Simulation summary

At the r2SCAN level, the (100) surface of La2Bi2Ti3O12 (space group Aea2) shows a surface energy σ of 1.2 J/m^2.
According to r²SCAN, static, by perturbation theory, Zn<sub>2</sub>HfSe<sub>4</sub> (space group I-4, No. 82) has a maximum static SHG coefficient for parallel polarizations of 42.90 pm/V and a powder average of the second-order non-linear coefficient d at zero frequency of 31.40 pm/V.
At the r²SCAN+U, of the electrons alone, at long wavelengths level, Li<sub>5</sub>Cu<sub>3</sub>Ti<sub>4</sub>O<sub>12</sub> (space group C2/m, No. 12) shows a birefringence magnitude of 0.264 and an optical refractive index of 2.290.
According to HSE06, Be2SiO4 (space group I-42d) (temperature: 300) has a c-axis lattice thermal conductivity at 300 K from the Boltzmann transport equation with HSE06 of 83.23 W/(m K).
According to r2SCAN, HfNbCN (space group P4/mmm, No. 123) has a cell volume per atom of 11 Å^3/atom.
At the r²SCAN+rVV10 level, glaserite-type K<sub>3</sub>NaMo<sub>2</sub>O<sub>8</sub> (space group P-3m1, No. 164) shows a ΔH<sub>f</sub> of -2.3 eV per atom.
At the r2SCAN level, MgTa<sub>2</sub>O<sub>6</sub> (space group P4<sub>2</sub>/mnm, No. 136) shows a ρ<sub>calc</sub> of 7.82 g/cm^3 and an atomization energy per atom of 6.96 eV per atom.
According to r2SCAN, GeSi<sub>5</sub> (space group Pbam, No. 55) has a bulk modulus B of 88 GPa.
According to strained cells' stresses (r²SCAN+rVV10), NbSeBr<sub>3</sub> (space group P2/c, No. 13) has a longitudinal elastic constant c<sub>l</sub> (input to AMSET) of 26 GPa.
According to r2SCAN, Ba<sub>3</sub>Al<sub>6</sub>Si<sub>2</sub>O<sub>16</sub> (space group C2, No. 5) has a computed band-gap energy of 4.9 eV.
At the HSE06 level, MoBe2C2 (space group P63/mmc) shows a computed minimum direct band gap of 0.17 eV.
At the r2SCAN level, MgZrFe<sub>4</sub> (space group F-43m, No. 216) shows a bulk modulus B of 111 GPa.